Calculated properties

HSE06 predicts that C14H14Mn2N2O16P2 [P-1] has a calculated least direct gap of 2.01 eV.

HSE06 predicts that Ca3BiAs [Pmmn] has a calculated least direct gap of 1.17 eV, a calculated band gap with spin-orbit coupling of 0.90 eV and a calculated least direct gap with spin-orbit coupling of 0.90 eV.